DFT results

gas-phase dissociation BCl3(NMe3) → BCl2(NMe3) + Cl / r2SCAN-D4//ωB97X-D3(BJ) (remark: not checked against measurements) / bond dissociation energy at 0 K: 4.76 eV
gas-phase dissociation SiEtF → SiEt + F / PBE0-D3(BJ)//ωB97X-D3(BJ) (remark: not checked against measurements) / bond dissociation energy at 0 K: 6.09 eV
gas-phase dissociation GaH2(OMe) → GaH2 + OCH3 / r2SCAN-D4//ωB97X-D3(BJ) (remark: not checked against measurements) / bond dissociation energy at 0 K: 3.79 eV
gas-phase MoCl2Br3 fragmenting into MoCl2Br2 and atomic bromine / B2GP-PLYP-D3(BJ)//ωB97X-D3(BJ) (remark: not checked against measurements) / bond dissociation energy at 0 K: 1.51 eV